Cu (space group Fm-3m), Al-S pair (Al on Cu's site and S on Cu's site), 108-site supercell, 3.72 Å apart, on lattice sites 3.57 Å apart, sharing 4 host neighbours by r2SCAN => shortest S-Cu distance 2.50 Å, displacement of S off the lattice site 0.11 Å
pristine p(2×2)-reconstructed Si(100) with buckled dimers, Si atom (in SiH3; bonded to 3 H, and to Si of the surface) of reacted SiH3(NMe2) (split into SiH3 (on Si) and C2H6N (on Si)), coverage 0.85 per nm² by PBEsol ΔSCF on r2SCAN+rVV10 geometries (remark: not checked against measurements; other products may be lower) => core-level Si 2p3/2 binding-energy shift (relative to Si bonded to 3 H and N in gaseous SiH3(NMe2)) -1.72 eV
amorphous SiO2 with 4.1 OH per nm², reaction O-H* + WF6 → O-WF5* + HF at a full inhibitor layer of bis(dimethylamino)dimethylsilane (bound by SiMe2(NMe2)2 + H* → SiC4H12N* + C2H7N; 2.1 per nm²), 1.45 nm² cell by r2SCAN+rVV10 (remark: one patch of a glass that a learned potential made; the slab has a lower form) => Bader charge of the reacting W atom at the transition state 3.44 e, Bader charge of the reacting F atom at the transition state -0.71 e
Re at the Σ11 symmetric tilt grain boundary of bcc Mo with boundary plane (113) and tilt axis [1-10], substituting on the most open Mo site, one solute atom per 0.99 nm² by r2SCAN (remark: this method missed its lab check) => segregation energy from a substitutional site in bulk Mo (negative if bound) 0.28 eV
gaseous YI2(OH), name: hydroxodiiodoyttrium by ωB97M-V//ωB97X-D3(BJ) (remark: not checked against measurements) => vertical ionization energy 9.45 eV, adiabatic ionization energy (the cation is rearranged) 8.72 eV, adiabatic electron affinity 1.23 eV
amorphous InGaZnO4 of low density (5.53 g/cm³), O atom (neighbours Ga at 1.83 Å (which has 4 O), Ga at 1.92 Å (4 O), In at 2.06 Å (5 O); 1.38 Å from the defect) at an O vacancy (charge +2; the missing O was bonded to 1 In, 2 Ga and 1 Zn; nearest metals Ga at 2.1 Å, Ga at 2.2 Å, In at 2.5 Å, Zn at 2.8 Å and Ga at 3.7 Å), 1 eV broadening, energy scale calibrated to ZnO's measured peak by r2SCAN with half a core hole (remark: not checked against measurements; a learned potential made the glass) => peak cross-section of the O K-edge absorption (1st of 4 peaks) 0.92 Mb, peak cross-section of the O K-edge absorption (2nd of 4 peaks) 1.00 Mb, peak cross-section of the O K-edge absorption (3rd of 4 peaks) 0.63 Mb, peak cross-section of the O K-edge absorption (4th of 4 peaks) 0.58 Mb
8-formula-unit anatase TiO2 cell containing 1 substitutional Lu_Ti and 1 interstitial H_i, lowest arrangement found, stress-free by HSE06 on r2SCAN+rVV10 geometries (remark: the same calculation in r2SCAN+rVV10 missed its lab check; these methods wrongly put other TiO2 phases below rutile) => energy relative to the rutile phase -64.5 meV per formula unit
HF-assisted Si-O hydrolysis step in aqueous etching of SiO2 (modeled by the Si(OSiH3)F2-OSiH3 cluster), 3 further explicit waters, etchant at 1 mol/L, associative path by r2SCAN-D4/SMD//B3LYP-D4 (remark: this method missed its lab check) => Gibbs energy of the fourth intermediate relative to the separated reactants (adduct, 25 °C) 52.5 kJ/mol, Gibbs energy of the fourth transition state relative to the separated reactants (Si-O breaks, 25 °C) 50.6 kJ/mol, Gibbs energy of the product complex relative to the separated reactants (25 °C) 28.9 kJ/mol
N on O's site in amorphous In-Ga-Zn oxide (In:Ga:Zn = 4:1:1), at an O site originally bonded to In at 2.04 Å, In at 2.09 Å, In at 2.12 Å by HISS (remark: a learned potential made the glass; not checked against measurements, and a related check on crystals missed; a single hole may be bound too weakly; one site in one model) => effective correlation energy U 1.13 eV
reaction Ru(CH2CHCHCH2)(PhEt)* → Ru(CH2CHCHCH2)* + PhEt* on Ru(10-11), PhEt: ethylbenzene by RPBE//rev-vdW-DF2 (remark: the barrier may be too low, as DFT didn't follow the whole path; the barrier may be far too high, as the path may not begin at the reactant's lowest pose) => activation barrier from the adsorbed reactant 0.44 eV, energy of the transition state relative to the gas-phase reactant -1.52 eV
TiN(111) ending in a complete oxygen layer at the would-be nitrogen sites, with every third O atom bonded to H, reaction O-H* + HfCl4 → O-HfCl3* + HCl, 0.93 nm² cell, gas at 10 Pa by transition-state theory on rev-vdW-DF2//r2SCAN+rVV10 (remark: this method missed its lab check on sticking probabilities; a higher saddle may lie on the way; includes a surface proton's move; other bonds change too) => Arrhenius activation energy of the reaction from the adsorbed state (250 °C) 0.18 eV, log10 of the rate constant of the reaction from the adsorbed state in s⁻¹ (250 °C) 10.8
gas-phase reaction GaHEt2 → GaHEt + Et by a collision-limit estimate on r2SCAN-D4//PBE0-D3(BJ) (remark: not checked against measurements) => log10 of an upper bound on the high-pressure rate constant in s⁻¹ (200 °C) -9.7, log10 of an upper bound on the high-pressure rate constant in s⁻¹ (300 °C) -4.5, log10 of an upper bound on the high-pressure rate constant in s⁻¹ (400 °C) -0.8
gaseous n-C3F7, name: heptafluoropropyl radical by ωB97M-V without VV10//ωB97X-D3(BJ) (remark: not checked against measurements) => mean static electronic polarizability 6.63 Å³
amorphous indium gallium zinc oxide with an atomic ratio of In:Ga:Zn = 1:4:1, O atom (bonded to 2 Ga and 1 Zn; 3.96 Å from the defect) at an O vacancy (charge +2; the missing O was bonded to 1 In and 2 Ga; nearest metals In at 2.2 Å, Ga at 2.7 Å, Ga at 2.8 Å, In at 3.3 Å and Ga at 3.5 Å) by LAK on r2SCAN geometries (remark: such values missed their lab check; a learned potential made the glass; the sign means little, as η is near 1) => quadrupole coupling C_Q of ¹⁷O -3.96 MHz
the gas-phase abstraction Ta((CH3)3CN)(N(CH3)2)3 + H → Ta(CH3C(CH2)(CH3)N)(N(CH3)2)3 + H2 by PW6B95-D3(BJ)//ωB97X-D3(BJ) (remark: the same calculation in ωB97M-V missed its lab check on transition metals' reaction enthalpies) => reaction enthalpy at 298 K -4.7 kJ/mol
amorphous In-Ga oxide (In:Ga = 3:1), 108 O atoms, defect-free, quenched sample 1 by r2SCAN with semicore states (remark: such values missed their lab check; a learned potential made the glass) => mean size of the quadrupole coupling C_Q of ¹⁷O (over all) 3.40 MHz, mean size of the quadrupole coupling C_Q of ¹⁷O (over the 49 bonded to 3 metals) 4.68 MHz, mean size of the quadrupole coupling C_Q of ¹⁷O (over the 59 bonded to 4 metals) 2.34 MHz
ZnTe (space group F-43m), P on Te's site at the coherent twin boundary on (111), a rotation twin, charge -1 by r2SCAN (remark: not checked against measurements) => segregation energy (on the site nearest the fault plane, negative if bound, from the side of the polar fault on which the guest's energy is lower) 0.032 eV, segregation energy (on the lowest site near the fault, negative if bound, from the side of the polar fault on which the guest's energy is lower) 0.001 eV
the reaction Co(iPr-amd)2* → Co(iPr-amd)* + iPr-amd* on Co/Si-terminated CoSi(100), iPr-amd: N,N'-diisopropylacetamidinate by optB88-vdW//rev-vdW-DF2 (remark: the same calculation in rev-vdW-DF2 missed its lab check; the barrier may be far too high, as the path may not begin at the reactant's lowest pose; only an estimate, as no saddle converged) => energy of the transition state relative to the gas-phase reactant -3.10 eV
isolated Zn atom on a suspended pristine GaS monolayer by RPBE on r2SCAN+rVV10 geometries (remark: not checked against measurements) => barrier to pass through the sheet from where it lands 2.56 eV
gaseous ZrBr2 by ωB97M-V//PBE0-D3(BJ) (remark: a ground state's spin is unsure) => energy of the broken-symmetry singlet relative to the triplet 8.6 kJ/mol
β-Si3N4(0001) (NH2: 6.0 nm⁻², NH: 6.0 nm⁻²), etch step (*N)SiF3 + H2(g) → *NH + SiHF3(g) (H2 breaking the last Si-N back bond; once the site has reacted with 2 HF; the site also has a dative bond), 1.50 nm² cell by r2SCAN+rVV10 (remark: this method missed its lab check on barriers; the reference surface relaxed to a lower form) => activation barrier (from the adsorbed state) 1.85 eV, transition-state energy (relative to the separated reactants) 1.78 eV, reverse barrier (from the adsorbed products) 1.59 eV
electron-attachment-induced fragmentation of vapor-phase MoO2Br into MoO2⁻ and neutral Br by B2GP-PLYP-D3(BJ)//ωB97X-D3(BJ) (remark: not checked against measurements) => thermochemical threshold energy at 0 K 2.19 eV
wurtzite AlN (space group P63mc), Al on N's site, charge +3, spin 1/2, about C1 symmetry, nucleus: Al with 4 N at 1.87 to 1.91 Å, 4.68 Å from the atom with the most spin by HSE06 (remark: this charge is never the stable one; the isotropic part lacks core polarization) => isotropic ²⁷Al hyperfine coupling a 24.1 MHz, axial ²⁷Al hyperfine coupling b (A∥ = a + 2b) 2.02 MHz
polar orthorhombic (Pca21) Hf0.5Zr0.5O2 with Te on 3.12% of the cation sites, stress-free, one quasi-random Zr16Hf15TeO64 cell by HSE06 => mean static permittivity (at fixed strain) 23.3, static permittivity along the long axis a (at fixed strain) 20.8, static permittivity along b (at fixed strain) 25.3, static permittivity along the polar axis c (at fixed strain) 23.9